r²SCAN predicts that the (01-12) facet of Rh2S3O12 (space group R-3) (on: cation) has an adsorption energy of CO on a metal or metalloid ion of -2.17 eV, an adsorption energy of H2O on a metal or metalloid ion of -2.01 eV and an adsorption energy of CO on a metal or metalloid ion less that of H2O of -0.17 eV. r2SCAN+U predicts that the (10-14) surface of ilmenite NiTiO3 (space group R-3) (on: cation) has an adsorption energy of CO on a metal or metalloid ion of -0.64 eV. r2SCAN+U with 2.5 eV on Ti gives the (103) facet of Ti2O3 (space group Immm) (on: cation, u: Ti 2.5) an adsorption energy of CO on a metal or metalloid ion of -0.75 eV. r²SCAN gives the (0001) facet of NbCuO3 (space group R-3) (on: cation) an adsorption energy of CO on a metal or metalloid ion of -1.23 eV, an adsorption energy of H2O on a metal or metalloid ion of -0.56 eV and an adsorption energy of CO on a metal or metalloid ion less that of H2O of -0.68 eV. r2SCAN+U gives the (001) surface of ZnNiTcO4 (space group C2221) (on: cation) an adsorption energy of CO on a metal or metalloid ion of -1.13 eV. r²SCAN predicts that the (210) surface of In8ZrRu(BO3)10 (space group P-1) (on: cation) has an adsorption energy of CO on a metal or metalloid ion of -3.09 eV, an adsorption energy of H2O on a metal or metalloid ion of -1.63 eV and an adsorption energy of CO on a metal or metalloid ion less that of H2O of -1.46 eV. r2SCAN+U gives the (10-14) facet of TiPdO3 (space group R-3) (on: cation) an adsorption energy of CO on a metal or metalloid ion of -1.52 eV, an adsorption energy of H2O on a metal or metalloid ion of -0.99 eV and an adsorption energy of CO on a metal or metalloid ion less that of H2O of -0.53 eV. r2SCAN+U gives the (010) facet of W4PtZn3O16 (space group P-1) (on: cation) an adsorption energy of CO on a metal or metalloid ion of -2.74 eV, an adsorption energy of H2O on a metal or metalloid ion of -1.69 eV and an adsorption energy of CO on a metal or metalloid ion less that of H2O of -1.05 eV. r2SCAN+U gives the (001) surface of Sr2LaCuNi2Mo2O12 (space group P21) (on: cation) an adsorption energy of CO on a metal or metalloid ion of -1.44 eV. r²SCAN gives the (110) facet of GaCoMgO4 (space group Imma) (on: cation) an adsorption energy of CO on a metal or metalloid ion of -1.27 eV. r²SCAN predicts that the (10-14) facet of InRhB2O6 (space group R-3) (on: cation) has an adsorption energy of CO on a metal or metalloid ion of -2.19 eV, an adsorption energy of H2O on a metal or metalloid ion of -1.68 eV and an adsorption energy of CO on a metal or metalloid ion less that of H2O of -0.50 eV. r2SCAN+U gives the (010) surface of Ti10O13 (space group C2/m) (on: cation) an adsorption energy of CO on a metal or metalloid ion of -1.48 eV, an adsorption energy of H2O on a metal or metalloid ion of -0.83 eV and an adsorption energy of CO on a metal or metalloid ion less that of H2O of -0.65 eV.